Computed values

crystal	theory	ideal work of separation [J/m²]	shortest nearest-neighbour distance across the interface [angstrom]	interface dipole Δ [eV]
I4/mmm Rb2HgO2(001)/F-43m InP(110) junction, fit 2	r2SCAN+rVV10	0.188	3.43	-1.03